First-principles data

At the r2SCAN meta-GGA level, Y$_{2}$ZrRu$_{3}$ (space group Cmmm) shows a ρλ along the worst axis of 10.5 ×10⁻¹⁶ Ω m².